Calculated properties

At the SG4 level, the LaNb2Al4(100) surface [I4/mmm, No. 139] (7.0 Å thick film) (remark: doubtful: it includes the strain energy of another functional's geometry) shows a surface energy σ of 1.81 J/m^2.
According to HSE12s, ScCu5 [F-43m] has a DOS near EF (about ±0.4 eV) of 0.422 states/eV per atom.
According to r2SCAN, ZrZn2Al5 [P-1, No. 2] has a volume per atom of 16.9 Å^3/atom.
At the r2SCAN+D4 level, a neutral S vacancy (6-fold site) in beta-CsBiS2 [P21/c] (32-atom cell, from the pure elements) shows a formation energy E_f of 1.90 eV.
At the HSE06 level, the Cu2HgGeS2Se2(110) surface [Fmm2, No. 42] (5.6 Å thick film) shows a computed direct gap Eg,dir of 1.974 eV.
According to HSE06, MnV4PtC2 [Immm, No. 71] has a volume per atom of 10.9 Å^3/atom.
According to HISS, a neutral missing C atom (v_{C}) (next to 6 W) in Ti2W2C3 [R3m, No. 160] (simulation box of 28 atoms) (remark: doubtful: the average over energy may be far from the value at the Fermi level itself, and can even change the other way) has a DOS near EF (about ±0.4 eV) of 0.284 states/eV per atom.
At the r2SCAN level, a (100) film of Ru4Ni3 (about 8 Å thick ({221} on the underlying cubic axes), with Fe for the outermost Ru) shows a magnetic moment of 0.84 μB/atom.
According to LDA, Cl replacing S (Cl_{S}) (next to 3 Ti) in TiMoS2Se2 [P3m1, No. 156] (substitution level 1/8) has a DOS near EF (about ±0.4 eV) of 0.336 states/eV per atom.
According to r2SCAN, the neutral Rb self-interstitial (Rb_{i}) in RbFeGaF6 [P312, No. 149] (simulation box of 27 atoms) has a max. displacement of host atoms of 0.367 angstrom.
At the r2SCAN level, Pt replacing Fe (Pt_{Fe}) (site 2 of 4) in MnFe4PdNi4 [P4mm, No. 99] (12.5% Pt substitution) shows a DOS near EF (about ±0.4 eV) of 0.639 states/eV per atom, a near-EF spin polarization of -55.28 %, a total magnetization of the cell of 35.7 Bohr magnetons and a max. atomic spin moment ms of 3.877 Bohr magnetons.
At the r2SCAN+rVV10 level, In substituting for Zn in YSc2Pd4Zn [R-3m] (1 in 4) shows a DOS near EF (about ±0.4 eV) of 0.585 states/eV per atom.
At the PBEsol level, the GaAl4PAs4(100) surface [Imm2, No. 44] (6.0 Å thick film) shows a CBM depth below vacuum of 5.12 eV.
At the N12 level, the Au4Al(001) surface [P213, No. 198] (10.4 Å thick film) (remark: doubtful: it includes the strain energy of another functional's geometry) shows a surface energy σ of 1.19 J/m^2.
At the MACE-MPA-0 (machine-learned potential) level, Sc4O [Cmce] (remark: without LO-TO splitting) shows a highest optical phonon frequency at Γ of 382 cm^-1.
According to HSE06, CuGa2PSeS [C2221] has a Debye temperature from elastic constants of 354.0 K.